CaPPt in P6̄m2, hexagonal, (112̄0) facet, 22.1 Å film
functional: HISS
calculated bandgap: 0.00 eV

Cu₂O₂SSeY₂ in Imma, orthorhombic
functional: DFT-PBEsol
effective mass of electrons: 0.27 mₑ

ordered InTe₀.₅Se₀.₅ in R3̄m, rhombohedral, sulfur replacing selenium, 1 in 7
functional: DFT (r2SCAN)
density of states within about 0.4 eV of the Fermi energy: 0.460 states/eV per atom

Ti2Rh in I4/mmm, Zn substituting for Rh, 1 in 9
functional: TM
density of states within about 0.4 eV of the Fermi energy: 0.642 states/eV per atom

Al₂Hf₆Pt in P6̄2m, hexagonal
functional: r²SCAN-L
density of states within about 0.4 eV of the Fermi energy: 0.819 states/eV per atom

GdInIr in P31m, trigonal, manganese replacing iridium (next to 6 Gd and 3 In), 1 in 9
functional: hybrid DFT (HSE06)
density of states within about 0.4 eV of the Fermi energy: 0.543 states/eV per atom
spin polarization near the Fermi level: 5.84 %
total spin moment m_s of the cell: 70.2 μ_B
maximum atom-resolved spin moment: 7.152 μ_B

CGaTa₂ MAX phase, bismuth replacing gallium, 1 in 8
functional: hybrid DFT (HSE06)
density of states within about 0.4 eV of the Fermi energy: 0.320 states/eV per atom

C₃Ti₃V in Cmcm, orthorhombic, neutral vacant titanium site (site 2 of 2), 28-atom cell
functional: DFT (r2SCAN)
avg. 1NN radial relaxation around the defect (+ outward, − inward): 0.056 angstrom
maximum host-atom displacement: 0.087 angstrom

In2GaAl3Sb6 in Pmm2
functional: hybrid DFT (HSE06)
calculated widest gap in the density of states around E_F: 1.076 eV
calculated energy gap between occupied and unoccupied states: 1.076 eV

Pb₆S₅Te in C2/m, monoclinic, (100) facet, 10.4 Å film
functional: AM05
remark: doubtful: it includes the strain energy of another functional's geometry
E_surf: 0.44 J m-2

MnPt₁₂Ti₃ in P4/mmm, tetragonal, neutral vacant platinum site (site 3 of 5), 32-atom cell, from the pure elements
functional: DFT (r2SCAN)
formation energy: 2.09 eV

MgSnN₂ (magnesium tin nitride) in I4̄2d, tetragonal
functional: MACE-MPA-0+D3(BJ) (machine-learned potential)
enthalpy of formation: -0.50 eV atom⁻¹

MgCd5Te6 in P2, Bi substituting for Cd (site 3 of 3), 1 in 10
functional: mBEEF
remark: doubtful: it includes the strain energy of another functional's geometry
ΔE_sub: 2.18 eV

Ge4SiC in I-4m2, Sb substituting for Ge (next to 2 C and 2 Ge), 1 in 20
functional: PBEsol+D3(BJ)
remark: doubtful: it includes the strain energy of another functional's geometry
ΔE_sub: 0.72 eV

PbClBr in Pnma, (110) surface, 7.8 Å film
functional: hybrid DFT (HSE06)
E_vac − E_VBM: 7.39 eV

Ga3Al3N4P2 in P3m1
functional: hybrid DFT (HSE06)
density of states within about 0.4 eV of the Fermi energy: 0.026 states/eV per atom

Hf6GaSb2 in P-62m, As substituting for Sb, 1 in 6
functional: DFT (r2SCAN)
density of states within about 0.4 eV of the Fermi energy: 0.347 states/eV per atom

Hf₂S₃Se₃Zr in R3, rhombohedral
functional: DFT (LDA)
remark: doubtful: the gap is so narrow that the bands may be inverted
hole conductivity effective mass (directional harmonic mean): 0.284 mₑ

NbO₄V in C2/m, monoclinic, (001) facet, 18.7 Å film
functional: DFT-PBEsol
calculated bandgap: 0.00 eV

ordered Sn₀.₁₈₇₅Ge₀.₄₃₇₅Si₀.₃₇₅ in Cm, monoclinic, neutral vacant tin site (site 3 of 3), 32-atom cell
functional: optB88-vdW
density of states within about 0.4 eV of the Fermi energy: 0.147 states/eV per atom

AlIn₃N₆Sc₂ in P2/m, monoclinic, lead replacing indium (site 1 of 2), 1 in 6
functional: DFT (r2SCAN)
calculated energy gap between occupied and unoccupied states: 0.000 eV

CuSe₂ (copper diselenide) in P6₃/mmc, hexagonal, (101̄0) facet, 9.8 Å film
functional: DFT (LDA)
density of states within about 0.2 eV of the Fermi energy: 0.537 states/eV per atom

MgLaPd2Al in P4/nmm
functional: SevenNet-0 (machine-learned potential)
enthalpy of formation: -0.81 eV atom⁻¹

Nb₆PdTa₅ in Immm, orthorhombic, (001) facet, 13.7 Å film
functional: DFT-PBEsol
E_surf: 2.73 J m-2

Cd₃S₂Se in P6₃mc, hexagonal, (101̄0) facet, 7.3 Å film
functional: DFT-PBEsol
electron affinity: 4.36 eV

AsBa₂H in P4/nmm, tetragonal
functional: PET-MAD-S 1.6 (machine-learned potential)
atomic volume: 28.9 Å^3/atom

Pt5InBi in P4/mmm, Sb substituting for Bi, 1 in 4
functional: DFT (r2SCAN)
unit-cell parameter a: 4.027 angstrom
lattice constant c: 7.769 angstrom
average of the 8 shortest interatomic distances from the doping site: 2.730 angstrom
change in average atomic volume: -0.974 %

Ag5Al2 in P-1, In substituting for Al, 1 in 8
functional: DFT-PBEsol
ΔE_sub: 0.26 eV

BiCl₆CoTl in P312, trigonal
functional: PET-OMat-S (machine-learned potential)
Hill-averaged shear modulus G_H: 6.08 GPa
E_Hill: 16.22 GPa
elastic stiffness c11: 34.91 GPa
elastic stiffness c12: 19.87 GPa
elastic stiffness c13: 11.27 GPa
elastic stiffness c33: 14.32 GPa

CGe₅Si₆ in P31m, trigonal
functional: DFT (LDA)
calculated bandgap: 0.20 eV

NiAl4 in I4/mmm, neutral Ni vacancy, 45-atom cell
functional: DFT-PBEsol
remark: doubtful
density of states within about 0.4 eV of the Fermi energy: 0.384 states/eV per atom

C₇Mo₂Ti₅ in R3̄m, rhombohedral
functional: PET-OMAD-S (machine-learned potential)
elastic stiffness c44: 173.0 GPa
Voigt-Reuss-Hill Poisson ratio ν_VRH: 0.268